{"formula": "K₆PtTe₂", "sg": "Fm3̄m, #225", "xc": "DFT-PBE", "density [g/cm³]": 3.07, "ΔE vs. competing phases [meV/atom]": 260, "cohesive energy of the solid [eV atom⁻¹]": 2.19}
{"formula": "Na₂Sr(CO₃)₂", "sg": "P1, #1", "xc": "DFT-r2SCAN", "density [g/cm³]": 3.19, "ΔE vs. competing phases [meV/atom]": 16, "cohesive energy of the solid [eV atom⁻¹]": 5.42}
{"formula": "TlPaO3", "sg": "Pm-3m", "xc": "DFT-r2SCAN", "density [g/cm³]": 9.57, "ΔE vs. competing phases [meV/atom]": -44, "cohesive energy of the solid [eV atom⁻¹]": 6.34}
{"formula": "SbBr2F", "sg": "Cm", "xc": "optB86b-vdW", "density [g/cm³]": 4.45, "ΔE vs. competing phases [meV/atom]": 27}